crystal, space group, functional, remark, result
AuAg2In, "I4/mmm, no. 139", PET-OMat-S (machine-learned potential), -, shear modulus (Hill average) 19.89 GPa; Young's modulus (Hill average) 55.40 GPa; elastic constant C11 100.1 GPa; elastic constant C12 89.28 GPa; elastic constant C13 70.38 GPa; elastic constant C33 111.2 GPa
CaPbSn2O6, "Amm2, no. 38", MACE-MPA-0 (machine-learned potential), -, shear modulus (Hill average) 31.82 GPa; Young's modulus (Hill average) 83.66 GPa; Poisson's ratio (Hill average) 0.315
Rh3Co3Ru2, "P2/m, no. 10", SevenNet-0 (machine-learned potential), -, shear modulus (Hill average) 51.40 GPa; Young's modulus (Hill average) 144.1 GPa; highest zone-centre vibration of the computed cell 242.7 cm⁻¹; energy of mixing from Rh3Co5 and Rh3Ru5 in the P2/m structure 44.99 meV/atom; Poisson's ratio (Hill average) 0.402; longitudinal speed of sound in a polycrystal 5.313 km/s
ordered BeSnP0.5As1.5, "C2, no. 5", PBEsol, -, shear modulus (Hill average) 44.76 GPa; Young's modulus (Hill average) 110.6 GPa; Poisson's ratio (Hill average) 0.235
Ti3TaNb3C7, R3m, PET-OMat-S (machine-learned potential), -, shear modulus (Hill average) 171.8 GPa; Young's modulus (Hill average) 426.5 GPa; elastic constant C11 499.2 GPa; elastic constant C12 157.5 GPa; elastic constant C13 172.1 GPa; elastic constant C33 468.0 GPa
Sn3Si11C2, P3m1, PET-MAD-S 1.6 (machine-learned potential), -, shear modulus (Hill average) 46.92 GPa; Young's modulus (Hill average) 119.2 GPa; elastic constant C11 141.6 GPa; elastic constant C12 53.90 GPa; elastic constant C13 46.54 GPa; elastic constant C33 211.0 GPa
KRuS3, R-3m, PET-OMat-S (machine-learned potential), -, shear modulus (Hill average) 9.61 GPa; Young's modulus (Hill average) 25.41 GPa; elastic constant C11 82.81 GPa; elastic constant C12 42.56 GPa; elastic constant C13 6.70 GPa; elastic constant C33 16.23 GPa
Ba2UNiO6, "Fm-3m, no. 225", HSE06, -, shear modulus (Hill average) 57.83 GPa; Young's modulus (Hill average) 150.1 GPa; elastic constant C11 189.0 GPa; elastic constant C12 90.71 GPa; elastic constant C44 64.46 GPa; largest spin moment on one atom 1.716 μB
Mg2Sc3Zr, "P4/mmm, no. 123", PET-MAD-S 1.6 (machine-learned potential), -, shear modulus (Hill average) 23.31 GPa; Young's modulus (Hill average) 60.79 GPa; elastic constant C11 91.56 GPa; elastic constant C12 15.04 GPa; elastic constant C13 47.01 GPa; elastic constant C33 63.76 GPa
ordered CaAl1.5Ga0.5B2O7, "R3, no. 146", MACE-MPA-0 (machine-learned potential), -, shear modulus (Hill average) 37.05 GPa; Young's modulus (Hill average) 98.91 GPa; highest zone-centre vibration of the computed cell 1231 cm⁻¹; energy of mixing from CaAl2B2O7 and CaGa2B2O7 in the R-3c structure -0.912 meV/atom; Poisson's ratio (Hill average) 0.335; longitudinal speed of sound in a polycrystal 7.677 km/s
Ta4Rh5, "I4/mmm, no. 139", PET-OMat-S (machine-learned potential), doubtful: the cell is unstable against strain in DFT, shear modulus (Hill average) 82.82 GPa; Young's modulus (Hill average) 221.9 GPa; elastic constant C11 303.6 GPa; elastic constant C12 201.4 GPa; elastic constant C13 192.2 GPa; elastic constant C33 294.0 GPa
BaSrMgIn, F-43m, MACE-MPA-0 (machine-learned potential), -, shear modulus (Hill average) 17.41 GPa; Young's modulus (Hill average) 42.25 GPa; elastic constant C11 38.77 GPa; elastic constant C12 17.48 GPa; elastic constant C44 24.21 GPa; Poisson's ratio (Hill average) 0.213